Computed values

r²SCAN predicts that C [Fd-3m] (in uniaxial strain normal to (110), lateral lattice held) (remark: past the first instability in r2SCAN) has an interatomic distance for the most elongated C–C neighbor pair under 21% tensile strain of 1.781 angstrom, an interatomic distance for the most elongated C–C neighbor pair under 24% tensile strain of 1.819 angstrom, an interatomic distance for the most elongated C–C neighbor pair under 27% tensile strain of 1.858 angstrom and an interatomic distance for the most elongated C–C neighbor pair under 30% tensile strain of 1.900 angstrom.

r2SCAN+rVV10//rev-vdW-DF2 gives CH3C(CH)CH2(a) → CH3C(CH)CH(a) + H(a) on NiAl(110)-Al/Ni (remark: not checked against measurements) a reaction energy at infinite separation of the adsorbed species of -0.08 eV.

optB88-vdW//rev-vdW-DF2 predicts that the elementary step Ta(NH3)F4(ad) → TaF4(ad) + NH3(ad) on ε-TaN(10-11) terminated by N atoms (remark: this method puts whole depositions too far uphill) has a reaction energy at infinite separation of the adsorbed species of -0.56 eV.

r2SCAN+rVV10 gives originally adsorbate-free amorphous HfO2 following an uptake of 10.0 HCl per nm² (1.20 nm² cell) (remark: a rebuilt layer, which a real surface needn't reach; one patch of a glass that a learned potential made) a number of severed backbonds in the slab cell of 10.

rev-vdW-DF2//r2SCAN+rVV10 gives Y(EtCp)3 adsorbed on α-cristobalite SiO2(101) with 4.9 single silanols per nm² (coverage 0.61 per nm², intact) (remark: the same calculation in r2SCAN+rVV10 missed its lab check) an adsorbate binding energy Eb (more negative = stronger binding) of -1.15 eV.

HSE06 ΔSCF on r2SCAN+rVV10 geometries gives a Cl atom (bonded to Ta; Cl-Ta 2.29 Å; one of 2 alike) of intact adsorbed TaCl5 on amorphous InGaZnO4 with 6.9 OH per nm² (coverage 0.86 per nm²) (remark: not checked against measurements; one small patch, and a learned potential made the glass; the surface is metastable, as it has a lower form; at best metastable, as a reacted form is lower; a bond of the surface opens) a Cl 2p3/2 core-electron binding energy shift (ΔCEBE) from Cl attached to Ta by a bond of 2.32 Å in gaseous TaCl5 of -1.55 eV.

ωB97X-D3(BJ) gives the product complex of the gas-phase protolysis Ir(EtCp)(chd) + HI → Ir(chd)I + EtCpH (singlet; EtCpH: 1-ethylcyclopentadiene, chd: 1,3-cyclohexadiene) a distance between the H and C atoms that become bonded in the reaction of 1.10 angstrom and a Mayer bond index of the H-C bond that the reaction creates of 0.95.

ωB97M-V//ωB97X-D3(BJ) predicts that gaseous SiF(NH3)⁻ (triplet, in loosely held pieces, anion of: amminefluorosilicon) (remark: the singlet is spin-contaminated, so the true gap is probably about twice this) has an E(singlet) − E(triplet) of 0.25 eV.

optB88-vdW//rev-vdW-DF2 predicts that the bond scission of adsorbed CH3CH(CH2)NCHCNC(CH2)CH2 that gives CH3CH(CH)NCHCNC(CH2)CH2* and H* on nickel (111) (remark: not checked against measurements) has a reaction energy at infinite separation of the adsorbed species of -0.11 eV.

ωB97M-V//ωB97X-D3(BJ) gives the gas-phase dissociation Hf(OtBu)4 → Hf(OtBu)3 + OtBu (remark: not checked against measurements) a BDE at 0 K of 5.29 eV.

rev-vdW-DF2//r2SCAN+rVV10 gives the reaction [C6H6N]* + HfCl4 → Cl* + [C6H6N]HfCl3 at a full inhibitor layer of aniline (bound by aniline + OH* → C6H6N* + H2O; 3.8 per nm²) on Ru(0001) surface covered by disordered RuO2 with 3.8 OH/nm² (Ru native-oxide model) (1.57 nm² cell) (remark: not checked against measurements; its electronic state is in doubt; one patch of a glass that a learned potential made) a reaction energy to the fully separated products, referenced to the separated reactants of 0.84 eV.

r2SCAN+rVV10 gives bis(ethylcyclopentadienyl)ruthenium adsorbed on a full inhibitor layer of 3-hexyne (bound by hexyne → C6H9* + ½ H2; 3.2 per nm²) on bare Ru(0001) (1.57 nm² cell) a closest H···H contact between the adsorbed molecule and the inhibitor layer of 2.15 angstrom, a h(Ru) of the precursor above the uppermost heavy atom of the unperturbed layer of 2.7 angstrom and a net Bader charge of the adsorbed molecule of 0.01 e.

GGA-PBEsol gives Mo_1 on Zr(0001) (remark: the same calculation in r2SCAN+rVV10 missed its lab check on barriers; functionals disagree on its spin) a barrier for replacement of a surface-layer atom by the adatom (exchange process) of 0.321 eV.

TASK on r2SCAN geometries gives P-site-doped InP (F-43m) with 7.3×10²⁰ Ge atoms per cm³ (3.7% of that sublattice) (periodic array of neutral dopants, at the undoped r2SCAN+rVV10 lattice, no spin-orbit coupling) (remark: not checked against measurements; one dopant per cell can't show mixed charge states) a number of mobile holes per impurity atom of 1.

r²SCAN gives boron-doped wurtzite GaN (4.17% of cation sites) ((0001) film at -1% biaxial strain, one quasi-random Ga46B2N48 cell, uniform polarization reversal through the layered hexagonal structure) (remark: not checked against measurements) an energy barrier for polarization reversal of 566.7 meV per formula unit and an energy difference between the reversed and initial states at fixed dopant positions of 0.0 meV per formula unit.

transition-state theory on optB88-vdW//r2SCAN+rVV10 gives the reaction [C3H4F3S]* + MoO2Cl2 → Cl* + [C3H4F3S]MoO2Cl at a full inhibitor layer of CF3C2H4SH (bound by CF3C2H4SH + NH2* → C3H4SF3* + NH3; 3.4 per nm²), less one molecule per cell, on amorphous Si3N4 with 4.3 NH2 and 4.3 NH per nm² (1.16 nm² cell, gas at 10 Pa) (remark: not checked against measurements; a higher saddle may lie on the way; a lower path may exist; an unconfirmed saddle; its edge-sharing tetrahedra may be unusually reactive; one patch of a glass that a learned potential made; the by-product is still bonded; the reference layer relaxed to a lower form; the slab has a lower form; with estimated vibrations) a log10 of the net turnover frequency in s⁻¹ at 250 °C, neglecting competing reactions of -8.3, a log10 of the net turnover frequency in s⁻¹ at 400 °C, neglecting competing reactions of -6.7 and a log10 of the net turnover frequency in s⁻¹ at 550 °C, neglecting competing reactions of -5.6.